Co3Ti2Y (110) in P4/mmm (4.2 Å thick film) was studied in GGA-PBEsol, where its DOS near EF (about ±0.2 eV) equals 0.957 states/eV per atom.

Within r²SCAN, a (10-10) thin film of SnTi6Sb2 (with a thickness of about 12 Å, orientation given in the ordered crystal's own axes) is found to have a DOS near EF (about ±0.2 eV) of 1.099 states/eV per atom.

The (100) surface of Ag2Zn8Ga in C2/m (6.7 Å film) was studied in GGA-PBEsol, where its DOS near EF (about ±0.2 eV) equals 0.265 states/eV per atom.

Within GGA-PBEsol, In4BaGe2 (001) in P42/mnm (6.7 Å thick film) is found to have a DOS near EF (about ±0.2 eV) of 0.436 states/eV per atom.

Hf5MgN6 (010) in C2/m (14.2 Å thick film) was studied in BEEF-vdW, where its DOS near EF (about ±0.2 eV) equals 0.365 states/eV per atom.

Zn3CuAu2Sc3 in P-62m was studied in r2SCAN+SOC, where its DOS near EF (about ±0.2 eV) equals 0.574 states/eV per atom.

NiCoAs in P-62m was studied in r²SCAN, where its DOS near EF (about ±0.2 eV) equals 0.635 states/eV per atom.

Within optB88-vdW, SrFeB in P4/nmm is found to have a DOS near EF (about ±0.2 eV) of 0.754 states/eV per atom, a spin polarisation of the electronic states near the Fermi level of -37.85 % and a largest local spin magnetic moment μ_spin of 0.694 μ_B.